DFT results

compound & system & method & remark & reaction energy relative to the bare film per O replaced by NH, with NH3 consumed and H2O released (negative if favorable) [eV] \\
\hline
a free-standing (001) film of 6 cation layers cut from polar orthorhombic (Pca21) HfO2 & polar axis c, with 1 × (O replaced by NH) on each face per 26 Å² cell, faces named by its polarization as cut & PBEsol on r²SCAN+rVV10 geometries & not checked against measurements; the film left that phase as it relaxed, and what it became depends on the search; rough, as the bare film leaves this phase & 1.066 \\